Simulation summary

| Crystal | Symmetry | Case | Theory | Remark | Result | experimental value |
|---|---|---|---|---|---|---|
| rhombohedral CaCdC2N4 | R-3m | - | DFT-HSE06 | - | volume 14 Å³/atom | - |
| rhombohedral Ti2ScB4C | R-3m | - | DFT-r2SCAN | - | formation energy -1.0 eV/atom | - |
| monoclinic Mo2Hg2As3PSe4 | Pm | - | r²SCAN+rVV10 | - | volume 23 Å³/atom | - |
| rhombohedral TiLuN2 | R-3m | - | r²SCAN, for the best-conducting or the mean polarisation | above a zero of ε1 at 1.84 eV that is too damped to count | energy of the lowest plasmon for the best-conducting or the mean polarisation 15.07 eV | - |
| orthorhombic CdAgRbTe2 | Cccm | - | HSE06+D3 | - | calculated band gap 2.0 eV | - |
| α-MoHg2O4 | C2/c | (010)-oriented surface | DFT-r2SCAN | - | surface energy 0.2 J/m2 | - |
| monoclinic Ga5KTe8 | P2 | temperature: 600, bands: hse06, doping: 19 | Boltzmann transport with scattering in proportion to the density of states (r²SCAN's bands fitted to HSE06's, with spin-orbit coupling) | - | Seebeck coefficient with 10¹⁹ electrons per cm³ at 600 K, with scattering in proportion to the density of states -139 μV/K; Seebeck coefficient with 10¹⁹ holes per cm³ at 600 K, with scattering in proportion to the density of states 431 μV/K | - |
| Ni2SiO4 | Fd-3m | - | DFT-r2SCAN | - | bulk modulus 226 GPa | bulk modulus = 214 GPa (spinel (γ), 298 K, isothermal, K0' set to 4.0, X-ray diffraction) |
| rhombohedral RhCr3AlO12 | R-3 | - | r²SCAN+U with independent particles and r²SCAN+U's gap | - | spread of the onset of absorption between polarisations 0.05 eV; electronic permittivity by independent particles 6.89; absorption coefficient at 589 nm 26.51 per μm; limiting solar efficiency of a film 30 nm thick 14.4 % | - |
| ZnTiN2 | Pna21 | - | DFT-r2SCAN | - | static dielectric constant 15 | - |
| Zn3MoO4 | P-4m2 | - | r²SCAN+U | - | net magnetic moment 0.0 μB/atom | - |
| orthorhombic YTe3 | Cmcm | - | DFT-r2SCAN | - | resistivity times mean free path 21.1 10⁻¹⁶ Ω m²; resistivity times mean free path, along the best axis 13.8 10⁻¹⁶ Ω m²; spin polarisation of the current, negative for the minority spin 0.00 % | - |